{"compound": "hydroxylated m-ZrO₂(1̄11) slab carrying 4.5 bridging OH per nm²", "system": "reaction MoCl5 → MoCl4* + Cl* at a full inhibitor layer of trimethoxy(propyl)silane (bound by Si(nPr)(OMe)3 + H* → SiC5H13O2* + CH4O; 2.3 per nm²), 1.33 nm² supercell, gas pressure 10 Pa", "method": "transition-state theory on HSE06-D3(BJ)//r2SCAN+rVV10", "remark": "not checked against measurements; a higher saddle may lie on the way; from a constrained structure, not a true saddle; with estimated vibrations", "Arrhenius activation energy of the reaction from the adsorbed state (400 °C) [eV]": 2.77, "log10 of the rate constant of the reaction from the adsorbed state in s⁻¹ (400 °C)": -8.4, "log10 of the reaction probability per collision (400 °C)": -21.1}
{"compound": "Si(100)-(2×1) with two H per dimer, one on each dimer atom", "system": "reaction Si-H* + Hf(MeCp)2Me2 → Si-Hf(MeCp)2Me* + CH4 (Hf(MeCp)2Me2 = dimethylbis(methylcyclopentadienyl)hafnium), 1.18 nm² supercell, gas pressure 10 Pa", "method": "transition-state theory on HSE06-D3(BJ)//r2SCAN+rVV10", "remark": "r2SCAN+rVV10 missed its lab check on sticking probabilities; crowded by its periodic images", "Arrhenius activation energy of the reaction from the adsorbed state (250 °C) [eV]": 0.98, "log10 of the rate constant of the reaction from the adsorbed state in s⁻¹ (250 °C)": 2.3}
{"compound": "clean molybdenum (110) surface", "system": "reaction [C6H5N]H* + MoO2Cl2 → [C6H5N]MoO2Cl* + HCl at a full inhibitor layer of aniline (bound by aniline → C6H6N* + ½ H2; 2.6 per nm²), 1.54 nm² supercell, gas pressure 10 Pa", "method": "transition-state theory on rev-vdW-DF2//r2SCAN+rVV10", "remark": "not checked against measurements; the adsorbed precursor is ionized, so this holds only at about one per cell; with estimated vibrations", "Arrhenius activation energy of the reaction from the adsorbed state (400 °C) [eV]": 1.57, "log10 of the rate constant of the reaction from the adsorbed state in s⁻¹ (400 °C)": -0.3}
{"compound": "bare Cu(111)", "system": "reaction Et2S2 → C2H5S* + C2H5S* (Et2S2 = diethyl disulfide), 0.88 nm² cell, gas at 10 Pa", "method": "transition-state theory on r2SCAN+rVV10", "remark": "this method missed its lab check on sticking probabilities; crowded by its periodic images", "Arrhenius activation energy of the reaction from the adsorbed state (250 °C) [eV]": 0.11, "log10 of the prefactor of the reaction from the adsorbed state in s⁻¹ (250 °C)": 13.1, "log10 of the rate constant of the reaction from the adsorbed state in s⁻¹ (250 °C)": 12.0, "log10 of the reverse rate constant in s⁻¹ (250 °C)": -3.0, "log10 of the reaction probability per collision (250 °C)": 0.0}
{"compound": "NH₂/NH-terminated amorphous Si₃N₄ (4.3 NH₂/nm², 4.3 NH/nm²)", "system": "reaction N-H* + MoOF4 → N-MoOF3* + HF at a full inhibitor layer of acetylacetone (enol) (bound by Hacac + NH2* → C5H7O2* + NH3; 3.4 per nm²), 1.16 nm² supercell, gas pressure 10 Pa", "method": "transition-state theory on rev-vdW-DF2//r2SCAN+rVV10", "remark": "not checked against measurements; from a constrained structure, not a true saddle; its edge-sharing tetrahedra may be unusually reactive; one patch of a glass that a learned potential made; the slab has a lower form; with estimated vibrations", "Arrhenius activation energy of the reaction from the adsorbed state (400 °C) [eV]": 1.95, "log10 of the rate constant of the reaction from the adsorbed state in s⁻¹ (400 °C)": -1.4, "log10 of the reverse rate constant in s⁻¹ (400 °C)": 11.3, "log10 of the reaction probability per collision (400 °C)": -9.7}
{"compound": "a-SiO₂ (4.1 OH/nm²)", "system": "reaction Mo(CO)6 → Mo(CO)5* + CO at a full inhibitor layer of bis(dimethylamino)dimethylsilane (bound by SiMe2(NMe2)2 + H* → SiC4H12N* + C2H7N; 2.1 per nm²), less one molecule per cell,, 1.45 nm² supercell, gas pressure 10 Pa", "method": "transition-state theory on r2SCAN+rVV10", "remark": "not checked against measurements; one patch of a glass that a learned potential made; the reference layer relaxed to a lower form; the slab has a lower form; with estimated vibrations", "Arrhenius activation energy of the reaction from the adsorbed state (250 °C) [eV]": 1.41, "log10 of the prefactor of the reaction from the adsorbed state in s⁻¹ (250 °C)": 12.8, "log10 of the rate constant of the reaction from the adsorbed state in s⁻¹ (250 °C)": -0.8, "log10 of the reverse rate constant in s⁻¹ (250 °C)": 10.7, "Arrhenius activation energy of desorption of the gaseous product (250 °C) [eV]": 0.11, "log10 of the prefactor of desorption of the gaseous product in s⁻¹ (250 °C)": 13.5}
{"compound": "a-Al₂O₃ (7.2 OH/nm²)", "system": "reaction O-H* + AlMe2(OiPr) → O-AlMe2* + iPrOH (AlMe2(OiPr) = isopropoxodimethylaluminium), 1.11 nm² supercell, gas pressure 10 Pa", "method": "transition-state theory on HSE06-D3(BJ)//r2SCAN+rVV10", "remark": "r2SCAN+rVV10 missed its lab check on sticking probabilities; an unconfirmed saddle; includes a surface proton's move; one patch of a glass that a learned potential made; the slab has a lower form; with estimated vibrations", "Arrhenius activation energy of the reaction from the adsorbed state (250 °C) [eV]": 0.25, "log10 of the rate constant of the reaction from the adsorbed state in s⁻¹ (250 °C)": 11.3, "log10 of the reverse rate constant in s⁻¹ (250 °C)": 12.7}
{"compound": "bare Ru(0001)", "system": "reaction [C4H10O3P]H* + Ru(EtCp)(dmpd) → [C4H10O3P]Ru(EtCp)* + Hdmpd (Ru(EtCp)(dmpd) = (2,4-dimethylpentadienyl)(ethylcyclopentadienyl)ruthenium) at a full inhibitor layer of butylphosphonic acid (bound by BuPO3H2 → PC4H10O3* + ½ H2; 5.7 per nm²), 1.57 nm² cell, gas at 10 Pa", "method": "transition-state theory on r2SCAN+rVV10", "remark": "not checked against measurements; from a constrained structure, not a true saddle; the reference layer relaxed to a lower form; with estimated vibrations", "Arrhenius activation energy of the reaction from the adsorbed state (250 °C) [eV]": 7.06, "log10 of the prefactor of the reaction from the adsorbed state in s⁻¹ (250 °C)": 14.0, "log10 of the rate constant of the reaction from the adsorbed state in s⁻¹ (250 °C)": -54.0, "log10 of the reaction probability per collision (250 °C)": -68.2}